B3LYP-D4/C-PCM run on second intermediate (Int2) for OH⁻ attack on SiF3-OSi(OH)3 (a cluster representing SiO2) leading to Si–O bond rupture in water, 2 further explicit waters, etchant at 1 mol/L, associative path; at this point: adduct finished: Si–O distance to the leaving group = 1.726 Å
B3LYP-D4/C-PCM run on TS2 (Si–O hydrolysis assisted by NH3, SiO2 model cluster Si(OSiH3)(OH)F-OSiH3, aqueous phase), 3 further explicit waters, etchant at 1 mol/L, associative path; at this point: Si-O breaks finished: Si–O distance to the leaving group = 2.346 Å, imaginary frequency magnitude = 189 1/cm
B3LYP-D4/C-PCM run on the second transition state in the aqueous cleavage of the Si-O bond of Si(OSiH3)2(OH)-OH (a cluster model of SiO2) by HF with H3PO4, 3 further explicit waters, etchant at 1 mol/L, its parts already together, associative path; at this point: H transfer finished: Si–O distance to the leaving group = 1.714 Å, imaginary frequency magnitude = 512 1/cm
B3LYP-D4/C-PCM run on second transition state in the aqueous cleavage of the Si-O bond of Si(OH)3-OB(OH)2 (a cluster model of borosilicate glass) by water (helped by NH3), 3 further explicit waters, etchant at 1 mol/L, associative path; at this point: Si-O breaks finished: Si–O distance to the leaving group = 2.280 Å, imaginary frequency magnitude = 169 1/cm